Simulation summary

Task: estimate the r²SCAN + spin-orbit coupling result for Ca₆P₂NBr₃ in No. 12.
Answer: hole-band spin splitting 0.00 meV, valence-band spin-splitting constant 0.00 eV Å, conduction-band spin splitting 0.00 meV and conduction-band spin-splitting constant α 0.00 eV Å

Task: estimate the r²SCAN + spin-orbit coupling result for Ag₈Se₆S in No. 200.
Answer: hole-band spin splitting 0.00 meV, valence-band spin-splitting constant 0.00 eV Å, conduction-band spin splitting 0.00 meV and conduction-band spin-splitting constant α 0.00 eV Å

Task: estimate the r²SCAN + spin-orbit coupling result for C₂₆H₃₆N₂O₁₀Zn in No. 5.
Answer: hole-band spin splitting 0.00 meV and conduction-band spin splitting 0.00 meV

Task: estimate the r²SCAN + spin-orbit coupling result for C₁₇H₁₂FNO in No. 2.
Answer: hole-band spin splitting 0.00 meV, valence-band spin-splitting constant 0.00 eV Å, conduction-band spin splitting 0.00 meV and conduction-band spin-splitting constant α 0.00 eV Å